Calculated properties

compound  system  method  remark  net per-cycle Pt growth at 200 °C [atoms/nm²]  net per-cycle Si growth at 200 °C [atoms/nm²]
thermal ALD of PtSi on Si-terminated PtSi(011) (axes b < a < c) from Pt(CH2CHCH2)2, then SiH3CH3  doses: 10 Pa for 2 s then 100 Pa for 10 s, with 5 s purges  a mean-field microkinetic model on optB88-vdW//rev-vdW-DF2 (worse than guessing on published processes)  this model missed its lab check; growth from the precursor alone may be false; the model has no sink for the precursor's carbon, so any that stays limits growth; saturation is unsure, as dense layers rebuild the surface; no growth of PtSi; that may be false, as this functional puts deposition too far uphill  0.00  0.00